DFT results

When Ba3ZrIr2O9 (P63/mmc) is calculated with hybrid DFT (HSE06), the ε_∞ is 5.55, the refractive index n is 2.36, the birefringence is 0.405, the below-gap reflectance is 0.163 and the optical polarizability is 30.1 Å³ per formula unit.